Simulation summary

At the HSE06 ΔSCF on r2SCAN+rVV10 geometries level, a C atom (in CO; bonded to O, and to O and In of the surface) of reacted CO (turned into CHO2 (with OH from the slab, on In and Zn)) on a-InGaZnO4 functionalized with OH at 6.9 groups/nm² (adsorption density 0.86 nm⁻²) (remark: its lab check passed, but had no case like this; one small patch, and a learned potential made the glass; the surface is metastable, as it has a lower form; other products may be lower; less sure, as electrons probably drifted into a level that the hole pulls down) shows a core-level C 1s binding energy (from the vacuum level of the adsorbate-free surface, calibrated to one measured line) of 293.19 eV.

According to r²SCAN, amorphous indium gallium oxide (In:Ga = 3:1 in atomic ratio) with interstitial hydrogen (q = -1, H attached to an O that binds In at 2.15 Å and 2.19 Å, with the second-nearest O 1.83 Å from H) (remark: a learned potential made the glass; this method's wavenumbers just missed their lab check) has a harmonic O-H stretch wavenumber of 3388 cm-1, a O-H bond length of 0.982 Å and a Bader charge of H of 0.60 e.

At the B3LYP-D4/C-PCM level, the fourth transition state in the aqueous cleavage of the Ge-O bond of GeCl2(OH)-OGeH3 (a cluster model of GeO2) by water (3 further explicit waters, in pure water, associative path; at this point: Ge-O breaks) shows a Ge-O distance (bond to the leaving group) of 2.438 Å and a magnitude of the imaginary frequency of 102 cm-1.

According to r2SCAN+rVV10 with PBEsol's Born charges and ε∞, anatase TiO2 with 1 La for Ti and 1 Ta for Ti in 16 formula units (lowest arrangement found, stress-free, space group C2, the ideal anatase cell's axes a ≤ b, single domain at 0 K and fixed strain) (remark: this method missed its lab check; the cell is polar, so this may be a frozen ferroelectric's response) has a lowest principal static permittivity of 21.9, a middle principal static permittivity of 40.0 and a highest principal static permittivity of 41.7.

According to ωB97M-V//ωB97X-D3(BJ), the gas-phase dissociation MgCpH⁺ → MgH⁺ + Cp (remark: not checked against measurements) has a dissociation energy at 0 K of 2.06 eV.

At the transition-state theory on optB88-vdW//r2SCAN+rVV10 level, the reaction [C4H12NSi]* + Ru(acac)2(CO)2 → [C4H12NSi]Ru(acac)2(CO)* + CO (Ru(acac)2(CO)2 = bis(acetylacetonato)dicarbonylruthenium) at a full inhibitor layer of bis(dimethylamino)dimethylsilane (bound by SiMe2(NMe2)2 + H* → SiC4H12N* + C2H7N; 2.1 per nm²) on amorphous SiO2 with 4.1 OH per nm² (1.45 nm² cell, gas at 10 Pa) (remark: not checked against measurements; one patch of a glass that a learned potential made; the slab has a lower form; with estimated vibrations) shows a Arrhenius activation energy of the reaction from the adsorbed state (250 °C) of 2.27 eV, a log10 of the rate constant of the reaction from the adsorbed state in s⁻¹ (250 °C) of -10.9, a log10 of the reverse rate constant in s⁻¹ (250 °C) of 0.5 and a log10 of the reaction probability per collision (250 °C) of -20.1.

According to RPBE, interstitial N at the coincidence interface of tetragonal MoSi2(110) with β-Si3N4(0001) (1 solute per 0.53 nm², 3:1 surface unit cell match, twist angle 29.9°, Si3N4 strain 3.1% and 2.8%) (remark: the same calculation in r2SCAN missed its lab check; an idealized interface, with no sites tried inside the Si3N4; the fracture surfaces are metastable) has a Rice-Wang change in the work of separation per solute atom (negative if embrittling) (solute on the MoSi2 fracture surface) of -0.83 eV.

According to optB88-vdW//r2SCAN+rVV10, the reaction Al(iBu)3 → Al(iBu)2* + iBu* (Al(iBu)3 = triisobutylaluminium) on pristine W(110) (A = 1.48 nm² per cell) (remark: not checked against measurements) has a reaction energy (from the separated reactants to the adsorbed products) of -3.11 eV.